DFT results

[LDA] Ti2C [R-3m], (11-20) surface, 7.6 Å film (remark: doubtful: it includes the strain energy of another functional's geometry): surface energy = 3.30 J/m²
[PBE] ReSTe [F-43m, cubic], (001) slab, 10.2-Å-thick slab: surface energy = 0.50 J/m²